First-principles data

formula & symmetry & method & bulk modulus [GPa] \\
\hline
C10H14CdN8O2 & P-1, triclinic & r2SCAN+rVV10 & 14 \\
K2Sm2IrO7 & R-3c, rhombohedral & r2SCAN meta-GGA & 89 \\
SmCuSn & P63/mmc, hexagonal & r2SCAN meta-GGA & 78 \\
TiWAl6 & P4/mmm, tetragonal & r2SCAN meta-GGA & 137 \\